Formula; Space group; Method; Result
CuAu3GaAl; P21/m; DFT (r2SCAN); "electrons per atom (filled shells, Cu 3d) 9.7; band centre from the Fermi level (filled shells, Cu 3d) -3.38 eV; electrons per atom (filled shells, Au 5d) 9.6; band centre from the Fermi level (filled shells, Au 5d) -5.32 eV; electrons per atom (filled shells, Ga 4s) 1.4; band centre from the Fermi level (filled shells, Ga 4s) -6.80 eV"
CuTeSCl; P21/c; r2SCAN+rVV10; "electrons per atom (filled shells, Cu 3d) 9.7; band centre from the valence band top (filled shells, Cu 3d) -1.46 eV; electrons per atom (filled shells, Te 5s) 1.9; band centre from the valence band top (filled shells, Te 5s) -11.29 eV; electrons per atom (filled shells, Te 5p) 3.7; band centre from the valence band top (filled shells, Te 5p) -3.49 eV"
monoclinic C16H13Br2NO; P2_1/m, monoclinic; r2SCAN+rVV10; "electrons per atom (filled shells, N 2p) 3.5; band centre from the valence band top (filled shells, N 2p) -4.36 eV; electrons per atom (filled shells, Br 4p) 5.0; band centre from the valence band top (filled shells, Br 4p) -2.84 eV"
Ca2La2Ru; P4/mmm; DFT (r2SCAN); "electrons per atom (filled shells, La 5d) 2.4; band centre from the Fermi level (filled shells, La 5d) -1.51 eV; electrons per atom (filled shells, La 4f) 0.2; band centre from the Fermi level (filled shells, La 4f) -1.52 eV; electrons per atom (filled shells, Ru 4d) 7.6; band centre from the Fermi level (filled shells, Ru 4d) -2.12 eV"
monoclinic PtMgCa2O6; P2_1/c, monoclinic; DFT (r2SCAN); "electrons per atom (filled shells, Pt 5d) 7.1; band centre from the Fermi level (filled shells, Pt 5d) -5.22 eV; electrons per atom (filled shells, O 2p) 5.1; band centre from the Fermi level (filled shells, O 2p) -2.54 eV"
orthorhombic In2ZnAgBa; Imm2, orthorhombic; DFT (r2SCAN); "electrons per atom (filled shells, Ba 5p) 6.0; band centre from the Fermi level (filled shells, Ba 5p) -13.79 eV; electrons per atom (filled shells, Ag 4d) 9.8; band centre from the Fermi level (filled shells, Ag 4d) -4.81 eV; electrons per atom (filled shells, Zn 3d) 10; band centre from the Fermi level (filled shells, Zn 3d) -7.40 eV"
Dy2Mo3O10(SeO3)2·H2O; P21/m; DFT (r2SCAN); "electrons per atom (filled shells, Dy 5d) 1.1; band centre from the valence band top (filled shells, Dy 5d) -3.85 eV; electrons per atom (filled shells, Mo 4d) 3.3; band centre from the valence band top (filled shells, Mo 4d) -4.99 eV; electrons per atom (filled shells, H 1s) 0.4; band centre from the valence band top (filled shells, H 1s) -7.09 eV"
trigonal Sn2CuCoSc2; P3m1, trigonal; DFT (r2SCAN); "electrons per atom (filled shells, Sc 3d) 1.9; band centre from the Fermi level (filled shells, Sc 3d) -1.83 eV; electrons per atom (filled shells, Co 3d) 7.8; band centre from the Fermi level (filled shells, Co 3d) -2.01 eV; electrons per atom (filled shells, Cu 3d) 9.7; band centre from the Fermi level (filled shells, Cu 3d) -3.29 eV"